Task: estimate the ωB97M-V/SMD//B3LYP-D4 with no outer waters result for [SeO3(OH)]− in water (singlet with a tetrahedral ligand arrangement).
Answer: intrinsic atomic orbital charge on Se 2.50 e, mean intrinsic atomic orbital charge per oxo ligand -1.03 e, intrinsic atomic orbital charge on the hydroxide ligand -0.40 e and intrinsic atomic orbital charge on the most positive H 0.429 e